Computed values

optB88-vdW run on NbS (P-6m2) finished: formation energy per atom = -1.15 eV per atom
PET-MAD-S 1.6 (machine-learned potential) run on Cs4SiCN4 (C2/m) finished: formation energy per atom = -0.40 eV per atom
r2SCAN run on Ta3W5N8 (C2/m) finished: formation energy per atom = -0.58 eV per atom
vdW-DF3-opt1 run on LaRu2Ga2B (P4/mmm) finished: formation energy per atom = -0.62 eV per atom
r2SCAN run on CsRb2Au3Bi2 (R-3m) finished: formation energy per atom = -0.47 eV per atom
LDA run on ZnMoO4 (P21/c) (remark: doubtful: it includes the strain energy of another functional's geometry) finished: formation energy per atom = -2.04 eV per atom; vs lab value: ZnMoO4 (P-1): formation enthalpy -1139.7 kJ/mol
LDA run on PbSn2ZnTe4 (C2/m) finished: formation energy per atom = -0.24 eV per atom
HSE06 run on GaP (P63/mmc) (remark: doubtful: it includes the strain energy of another functional's geometry) finished: formation energy per atom = 0.03 eV per atom; vs lab value: GaP (sphalerite, F-43m): formation enthalpy -24.8 kcal/mol (298 K, from cell with red phosphorus, emf)
PBEsol run on Ba2AuAs (Fm-3m) finished: formation energy per atom = -0.93 eV per atom
r2SCAN run on SrRuGa3 (I4mm) finished: formation energy per atom = -0.36 eV per atom
MS-B86bl run on ScTaN2O (Pmc21) (remark: doubtful: it includes the strain energy of another functional's geometry) finished: formation energy per atom = -1.67 eV per atom
PBEsol run on AuCuF6 (R-3) finished: formation energy per atom = -1.17 eV per atom